Computed values

crystal	space group	case	method	remark	harmonic average of the effective mass of holes over crystal directions [m_e]
TiCl2	R3m	sheet, 2 layers	LDA	-	0.618
RuOs2P12	P-1, no. 2	-	r2SCAN	doubtful	0.563
Sr2ZnO2I2	I4/mmm, no. 139	-	LDA	-	0.736
CdBr2	P63mc	sheet, 4 layers	LDA	doubtful	0.806
GeAs2Te4	R-3m	sheet, 2 layers	LDA	-	0.388
LaSnSbO6	P312, no. 149	-	PBEsol	doubtful	2.570
CaSn2S5	Pmmn, no. 59	two-dimensional (2D) nanosheet, 3 layers	r²SCAN+D3(BJ)	-	0.725
Cs2CaZn2Se2S2	C2/m	-	r2SCAN	doubtful	0.770
Cu2CdSiTe4	Fmm2	-	PBEsol	-	0.127
HgZn4SeTe4	R3m, no. 160	-	r2SCAN	-	0.192
TaNbCl6Br2	C2, no. 5	-	OFR2	doubtful	8.748
Mo2SeTe3	C2/m, no. 12	-	rMS-RPBEl	-	2.368